## model 2 of the SiO2/Si(110) interface, O atom (bonded to 2 Si at 1.62 to 1.65 Å with an angle of 150°; 3.5 Å from the defect's centre; 0.1 Å into the amorphous SiO2 from the interface) at a Si dangling bond (backed by three Si, a centre of the Pb family) (charge 0; spin moment 1 μB; 1.2 Å into the Si from the interface) in a stack
PBEsol ΔSCF on HSE06 geometries results
remark: atoms' shifts narrowly missed their lab check; one small model of the interface
initial-state part of the O 1s shift (relative to the same atom without the defect): 0.01 eV
final-state (screening) part of the O 1s shift (relative to the same atom without the defect): -0.02 eV

## amorphous InGaZnO4 network, one He atom, at the migration bottleneck of one glass model, inside a ring with 3 Ga, 1 Zn and 4 O members, centred 1.67 Å from the nearest atom before gas insertion, tightest contact 2.05 Å from guest He to host O
rev-vdW-DF2 on r2SCAN+rVV10 geometries results
remark: not checked against measurements; a learned potential made the glass
barrier to permeation (highest point of the easiest path through the glass, relative to the free gas): 1.47 eV
barrier to diffusion (highest point of the easiest path through the glass, relative to the lowest site): 0.96 eV

## a-InGaZnO (In:Ga:Zn = 2:2:1), Ga atom (bonded to 4 O; 2.44 Å from the defect) at interstitial H (charge -1; as a hydroxyl; nearest metals Ga at 2.4 Å, Zn at 2.4 Å, Ga at 2.6 Å, In at 2.8 Å and Zn at 2.9 Å)
DFT-r2SCAN results
remark: such values missed their lab check; a learned potential made the glass; it may ionize in a larger cell; metals trap two of the electrons, and in HSE06 such forms are almost never as stable as charge +1
quadrupole coupling C_Q of ⁷¹Ga: -11.2 MHz
field-gradient asymmetry η: 0.56

## reaction Si(CH3)2(NH2)(NHSiH3) + H2O → Si(OH)(CH3)2(NH2) + SiH3(NH2) in aqueous solution, undissociated species, c = 1 mol/L, pure H2O as implicit solvent only
ωB97M-V/SMD//B3LYP-D4 results
remark: checked against only a few measurements
Gibbs energy of reaction at 25 °C: -42.0 kJ/mol
electronic energy of reaction: -28.7 kJ/mol

## C (Fd-3m), F on C's site, charge -1, spin 1, about C3v symmetry, nucleus: F with 1 C at 1.33 Å, part of the defect, 2.02 Å from the atom with the most spin
DFT-HSE06 results
remark: in a test radical the isotropic part was over 25% off the all-electron value
principal ¹⁹F hyperfine value (smallest in size): -31.3 MHz
principal ¹⁹F hyperfine value (middle in size): -31.3 MHz
principal ¹⁹F hyperfine value (largest in size): -179 MHz
core-polarization part of the isotropic ¹⁹F hyperfine coupling: -93.1 MHz

## single Ta atom on suspended single-layer GaS with one V_S in the top face
RPBE on r2SCAN+rVV10 geometries results
remark: not checked against measurements; the top is a crossing of two electronic states; a trap on the path costs more to leave; from below, a trap on the path costs more to leave; assumes that the spin changes freely
barrier to pass through the sheet from where it lands (from above): 2.29 eV

## a-InGaZnO (In:Ga:Zn = 3:1:2), nearest metal to an H on metal at an O vacancy holding one H (charge -1; with two electrons trapped on metals)
LAK ΔSCF on r2SCAN geometries results
remark: not checked against measurements; a learned potential made the glass; some sites may ionize in a larger cell; most sites are probably less stable than at charge +1
scatter (1σ) of the core-level Zn 2p binding-energy shift (over 4 sites where that is Zn): 0.16 eV

## amorphous oxide of Ga and Zn in the atomic ratio 1:2, Zn atom (bonded to 4 O; 2.63 Å from the defect) at an O vacancy holding two H (charge +2; as one H on metal and a hydroxyl; the missing O was bonded to 1 Ga and 3 Zn; nearest metals Ga at 1.9 Å, Zn at 1.9 Å, Zn at 2.1 Å, Zn at 2.8 Å and Zn at 3.3 Å)
DFT-r2SCAN results
remark: not checked against measurements; a learned potential made the glass; without the cell's charged background, about 0.2 eV higher per unit of positive charge; with the core hole its sign may differ
initial-state Zn 1s binding-energy shift (relative to its element's mean in the defect-free film): -0.30 eV
initial-state Zn 1s binding-energy shift (relative to the same atom without the defect): 0.10 eV

## (NH2 + H)/AlN(10-10) at full coverage (one NH2 atop each surface Al, one H atop each surface N), band of the rock of CH3 bonded to N (mixed with the Hf-N stretch of N bonded to two C and Hf; the 3rd highest in wavenumber of 3 such; one mode per cell) at the reacting site after the step N-H* + Hf(NMe2)4 → N-Hf(NMe2)3* + HNMe2, supercell cross-section 0.9 nm²
rev-vdW-DF2 results
remark: the product may have lower forms
harmonic wavenumber: 518 cm-1

## bare TiN(100), reaction Ru(EtCp)(dmpd) → Ru(dmpd)* + EtCp* (Ru(EtCp)(dmpd) = (2,4-dimethylpentadienyl)(ethylcyclopentadienyl)ruthenium) at a full inhibitor layer of butanal (bound by butanal → C4H7O* + ½ H2; 5.6 per nm²), less one molecule per cell,, 1.78 nm² cell, gas at 10 Pa
transition-state theory on rev-vdW-DF2//r2SCAN+rVV10 results
remark: not checked against measurements; a structure isn't fully relaxed; a surface atom is drawn up, over an unknown barrier; from a constrained structure, not a true saddle; its electronic state is in doubt; with estimated vibrations
log10 of the rate constant of the reaction from the adsorbed state in s⁻¹ (250 °C): -53.0

## Mg4Ir7As6 (Im-3m, #229), r²SCAN geometry
DFT-r2SCAN results
product ρλ of resistivity and mean free path (constant mean free path): 26.0 ×10⁻¹⁶ Ω m²

## F-43m 3C-SiC with Te impurities filling 3.7% of the Si sites (N_Te = 1.8×10²¹ cm⁻³), periodic dopant array, charge state q = 0, cell fixed to the undoped r2SCAN lattice, local symmetry -43m, no SOC
TASK on r2SCAN geometries results
remark: the same calculation in HSE06 missed its lab check; another form is close in energy, and other methods may prefer it
calculated change in the band gap on doping (between the host-like band edges): -0.204 eV